Q: What does r2SCAN give for Sc5GeTe4 [No. 87]?
A: The bulk modulus B is 65 GPa.

Task: estimate the r2SCAN result for beta-nickel diarsenate.
Answer: ρ 4.97 g/cm^3, formation energy ΔEcp relative to the most competing phases 38 meV atom⁻¹ and energy of cohesion 4.45 eV atom⁻¹

Task: estimate the DD-r²SCANH with spin-orbit coupling result for Sb2POF13 [No. 14].
Answer: DD-r²SCANH direct–fundamental gap difference Eg,dir − Eg 0.02 eV

Q: What does r2SCAN give for FeMoTa4 (102) [No. 123]?
A: The work function Φ is 4.2 eV.

Task: estimate the G0W0 from r²SCAN, before the exciton result for calcite-type aluminium orthoborate.
Answer: theoretical G₀W₀ quasiparticle gap (excitonic effects neglected) 9.44 eV

Task: estimate the r2SCAN result for RuZnLaSrO6 [No. 7].
Answer: volume 12 Å³/atom

Task: estimate the G0W0 from r²SCAN (with r²SCAN's spin-orbit coupling added) result for zinc blende magnesium telluride.
Answer: theoretical min. direct gap (G0W0, incl. SOC) 3.91 eV and theoretical difference between the direct and fundamental band gaps (G0W0+SOC) 0.00 eV

Task: estimate the evGW0 from r²SCAN result for ZnInAsTe [R3m].
Answer: smallest direct gap from eigenvalue self-consistent GW0 1.11 eV